Calculated properties

r2SCAN+U run on Mg8Ni5O14 (P-1) finished: shear modulus = 110 GPa, Young's modulus E = 270 GPa
r2SCAN+rVV10 run on Ti6PbTe (Pm-3) finished: volume per atom = 18.0 Å³/atom
Boltzmann equation in PET-MAD, on a structure that the potential relaxed and DFT didn't run on ZnGeN2 (zinc germanium dinitride) (Pna2_1), temperature: 300 finished: relative coherence contribution to the lattice thermal conductivity at 300 K (BTE, machine-learned potential) = 0.40 %, four-phonon scattering fraction for heat-carrying phonons at 300 K (BTE, MLIP) = 4.0 %, κ-weighted median phonon MFP (MLIP, BTE, 300 K) = 436.5 nm, a-axis lattice thermal conductivity at 300 K (BTE, machine-learned potential) = 66.85 W m⁻¹ K⁻¹, b-axis lattice thermal conductivity at 300 K (machine-learned interatomic potential, phonon BTE) = 62.64 W m⁻¹ K⁻¹, c-axis lattice thermal conductivity at 300 K from the Boltzmann transport equation with a machine-learned potential = 70.08 W m⁻¹ K⁻¹
r2SCAN+U+rVV10 run on W2HCl5 (Cm) finished: net magnetic moment μ = 0.00 μ_B/atom
r2SCAN, from the Fermi surface run on Ir2Ga3 (P-3m1) finished: mean plasma frequency = 5.86 eV
r2SCAN+rVV10 run on AgNbS2 (P63/mmc) finished: net magnetic moment μ = 0.00 μ_B/atom
HSE06 hybrid DFT run on K2PtH4 (P4/mmm) finished: calculated bandgap energy = 2.30 eV
strained cells' levels (r2SCAN, without spin-orbit coupling) run on NaCu3TiSe4 (Cm) finished: electron DP constant = 0.4 eV